Q: What does LDA give for SiC [Imm2, No. 44] (remark: doubtful)?
A: The mixing energy relative to Si and C in the I4/mmm structure is 42.15 meV/atom.